Computed values

Compound; System; Method; Remark; Result
porous OSG (SiCOH) with CH3/Si = 2/3 (Si27C18O45H54 cell); reaction Si-O + HCl → Si-Cl + H-O of one molecule with one Si-O bond, at one 1.63 Å bond selected for a low product energy, attacked Si coordinated by 3 O and 1 C, leaving O by 2 Si, Si–O–Si angle 151°; PBE0-D3(BJ) on r2SCAN+rVV10 geometries; "barely checked against measurements; the glass is a bond-switching model; probably about 0.2 eV too low, to judge by coupled cluster on molecules"; "transition-state energy (relative to the free gas and the empty glass) 0.93 eV; activation barrier (from the molecule's lowest state beside the bond) 1.29 eV"
pristine Ru(0001); "reaction [C6H17N2Si]* + Hf(NEtMe)4 → NEtMe* + [C6H17N2Si]Hf(NEtMe)3* (Hf(NEtMe)4 = tetrakis(ethylmethylamido)hafnium) at a full inhibitor layer of bis(dimethylamino)dimethylsilane (bound by SiMe2(NMe2)2 → SiC6H17N2* + ½ H2; 1.9 per nm²), 1.57 nm² periodic slab model"; r2SCAN+rVV10; "not checked against measurements; from a constrained structure, not a true saddle"; "transition-state energy (relative to the separated reactants) 2.39 eV; activation barrier (from the adsorbed state) 3.22 eV"
hydroxylated m-ZrO2(-111) slab carrying 4.5 bridging OH per nm²; "reaction MoCl5 → MoCl4* + Cl* at a full inhibitor layer of butanethiol (bound by BuSH + OH* → C4H9S* + H2O; 3.0 per nm²), less one molecule per cell,, 1.33 nm² periodic slab model"; optB88-vdW//r2SCAN+rVV10; "not checked against measurements; from a constrained structure, not a true saddle; the true top may be higher"; "transition-state energy (relative to the separated reactants) -1.17 eV; activation barrier (from the adsorbed state) 1.14 eV; shift of the transition-state energy by the inhibitor (inhibited less uninhibited surface, each at its best site) 1.56 eV"
OH-covered Cu2O(100) (5.6 bridging OH per nm²), a model for native Cu oxide; "reaction Hf(NMe2)4 → Hf(NMe2)3* + NMe2* (Hf(NMe2)4 = tetrakis(dimethylamido)hafnium) at a full inhibitor layer of 3-hexyne (bound by hexyne + H* → C6H11*; 2.8 per nm²), 1.43 nm² periodic slab model"; HSE06-D3(BJ)//r2SCAN+rVV10; "not checked against measurements; a higher saddle may lie on the way; an unconfirmed saddle"; "transition-state energy (relative to the separated reactants) 2.34 eV; activation barrier (from the adsorbed state) 2.94 eV"
pristine Cu(111); "reaction Hf(OtBu)4 → C16H35HfO4* + H* (by C-H scission; Hf(OtBu)4 = tetrakis(tert-butoxo)hafnium) at a full inhibitor layer of 3-hexyne (bound by hexyne → C6H9* + ½ H2; 2.7 per nm²), 1.48 nm² periodic slab model"; rev-vdW-DF2//r2SCAN+rVV10; "not checked against measurements; the inhibitors move aside, over an unknown barrier"; "transition-state energy (relative to the separated reactants) 1.78 eV; activation barrier (from the adsorbed state) 2.68 eV; shift of the transition-state energy by the inhibitor (inhibited less uninhibited surface, each at its best site) 1.32 eV; reaction energy (from the separated reactants to the adsorbed products) 0.89 eV"
amorphous HfO2 with 6.7 OH/nm²; "reaction Hf(NMe2)4 → HfC8H24N4(H)* (in which the surface's O-H bond parts, with what it took from the surface in brackets; Hf(NMe2)4 = tetrakis(dimethylamido)hafnium) at a full inhibitor layer of 3-hexyne (bound by hexyne + H* → C6H11*; 2.5 per nm²), less one molecule per cell,, 1.19 nm² periodic slab model"; rev-vdW-DF2//r2SCAN+rVV10; "not checked against measurements; an unconfirmed saddle; one patch of a glass that a learned potential made"; "transition-state energy (relative to the separated reactants) -0.83 eV; activation barrier (from the adsorbed state) 0.03 eV; shift of the transition-state energy by the inhibitor (inhibited less uninhibited surface, each at its best site) 1.04 eV"
amorphous Si3N4; reaction Si-N + NH3 → Si-NH2 + H-N of one molecule with one Si-N bond, lowest found in a search over such bonds; PBE0-D3(BJ) on r2SCAN+rVV10 geometries; "barely checked against measurements; a learned potential made the glass; probably about 0.2 eV too low, to judge by coupled cluster on molecules; the attacked bond doesn't fully break"; transition-state energy (relative to the free gas and the empty glass) 0.41 eV
amorphous Al2O3 with 7.2 OH/nm²; "reaction O-H* + AlMe2(OiPr) → O-AlMe2* + iPrOH (AlMe2(OiPr) = isopropoxodimethylaluminium) at a full inhibitor layer of bis(dimethylamino)dimethylsilane (bound by SiMe2(NMe2)2 + H* → SiC4H12N* + C2H7N; 1.8 per nm²), less one molecule per cell,, 1.11 nm² periodic slab model"; HSE06-D3(BJ)//r2SCAN+rVV10; "not checked against measurements; one patch of a glass that a learned potential made; the slab has a lower form"; "transition-state energy (relative to the separated reactants) -1.65 eV; activation barrier (from the adsorbed state) 0.89 eV; shift of the transition-state energy by the inhibitor (inhibited less uninhibited surface, each at its best site) 0.76 eV; reaction energy (from the separated reactants to the adsorbed products) -2.17 eV; reaction energy (from the separated reactants to the separated products) -1.20 eV"
amorphous-phase As2Se3; reaction As-As + H2O → As-OH + H-As of one molecule with one As-As bond, mean value for 3 representative bonds; rev-vdW-DF2 on r2SCAN+rVV10 geometries; "barely checked against measurements; a learned potential made the glass; probably about 0.2 eV too low, to judge by coupled cluster on molecules; many such bonds gave no path; at some sites the attacked bond doesn't fully break; at some sites a higher saddle may lie on the way"; "transition-state energy (relative to the free gas and the empty glass) 1.73 eV; activation barrier (from the molecule's lowest state beside the bond) 2.14 eV"
amorphous SiO2 with 4.1 OH/nm²; "reaction [C2H3O2]* + Hf(NO3)4 → NO3* + [C2H3O2]Hf(NO3)3 at a full inhibitor layer of acetic acid (bound by AcOH + OH* → C2H3O2* + H2O; 3.4 per nm²), 1.45 nm² periodic slab model"; r2SCAN+rVV10; "not checked against measurements; an unconfirmed saddle; one patch of a glass that a learned potential made; the slab has a lower form"; "transition-state energy (relative to the separated reactants) 0.32 eV; activation barrier (from the adsorbed state) 1.85 eV"
amorphous MoO3 with 4.1 × 10¹⁴ OH/cm² (model of Mo native oxide); "reaction O-H* + Hf(NMe2)4 → O-Hf(NMe2)3* + HNMe2 (Hf(NMe2)4 = tetrakis(dimethylamido)hafnium) at a full inhibitor layer of (dimethylamino)trimethylsilane (bound by SiMe3(NMe2) + H* → SiC3H9* + C2H7N; 2.7 per nm²), less one molecule per cell,, 1.46 nm² periodic slab model"; r2SCAN+rVV10; "not checked against measurements; from a constrained structure, not a true saddle; one patch of a glass that a learned potential made; the true top may be higher"; "transition-state energy (relative to the separated reactants) -0.95 eV; activation barrier (from the adsorbed state) 0.60 eV"
borosilicate glass with a 4:15 molar ratio of boron to silicon (model composition Si30B8O72); reaction B-O + HF → B-F + H-O of one molecule with one B-O bond, for cleavage of one typical 1.36 Å bond between the B under attack (bound to 3 O) and the departing O (bound to 1 B and 1 Si, bond angle 145°); r2SCAN+rVV10; "barely checked against measurements; the glass is a bond-switching model; probably about 0.2 eV too low, to judge by coupled cluster on molecules; the attacked bond doesn't fully break"; "transition-state energy (relative to the free gas and the empty glass) 0.61 eV; activation barrier (from the molecule's lowest state beside the bond) 1.09 eV"
Si22C22O33H66 supercell representing low-k OSG (SiCOH) with one terminal methyl per Si; reaction Si-O + HCl → Si-Cl + H-O of one molecule with one Si-O bond, mean value for 3 representative bonds; r2SCAN on r2SCAN+rVV10 geometries; "barely checked against measurements; the glass is a bond-switching model; probably about 0.2 eV too low, to judge by coupled cluster on molecules"; "transition-state energy (relative to the free gas and the empty glass) 1.51 eV; activation barrier (from the molecule's lowest state beside the bond) 1.63 eV"
amorphous TiO2 with 4.1 OH/nm²; "reaction [C2H3O2]* + Ru(tmm)(CO)3 → [C2H3O2]Ru(tmm)(CO)2* + CO (Ru(tmm)(CO)3 = tricarbonyl(trimethylenemethane)ruthenium) at a full inhibitor layer of acetic acid (bound by AcOH + OH* → C2H3O2* + H2O; 4.1 per nm²), 1.46 nm² periodic slab model"; r2SCAN+rVV10; "not checked against measurements; an unconfirmed saddle; one patch of a glass that a learned potential made"; "transition-state energy (relative to the separated reactants) 1.18 eV; activation barrier (from the adsorbed state) 1.97 eV"
amorphous Ta2O5 with 4.7 OH per nm²; "reaction [C4H9O3P]H* + Ru(EtCp)2 → [C4H9O3P]Ru(EtCp)* + EtCpH (Ru(EtCp)2 = bis(ethylcyclopentadienyl)ruthenium) at a full inhibitor layer of butylphosphonic acid (bound by BuPO3H2 + OH* → PC4H10O3* + H2O; 4.7 per nm²), less one molecule per cell,, 1.27 nm² cell"; HSE06-D3(BJ)//r2SCAN+rVV10; "not checked against measurements; from a constrained structure, not a true saddle; one patch of a glass that a learned potential made; the reference layer relaxed to a lower form; the slab has a lower form"; "transition-state energy (relative to the separated reactants) 0.50 eV; activation barrier (from the adsorbed state) 1.28 eV"
clean TiN(100); "reaction RuCp2 → C10H9Ru* + H* (by C-H scission, with the H going to the surface's N; RuCp2 = bis(cyclopentadienyl)ruthenium) at a full inhibitor layer of bis(dimethylamino)dimethylsilane (bound by SiMe2(NMe2)2 → SiC4H12N* + C2H6N*; 1.1 per nm²), less one molecule per cell,, 1.78 nm² periodic slab model"; optB88-vdW//r2SCAN+rVV10; not checked against measurements; "transition-state energy (relative to the separated reactants) 0.14 eV; activation barrier (from the adsorbed state) 1.02 eV; shift of the transition-state energy by the inhibitor (inhibited less uninhibited surface, each at its best site) -0.17 eV; reaction energy (from the separated reactants to the adsorbed products) -0.16 eV"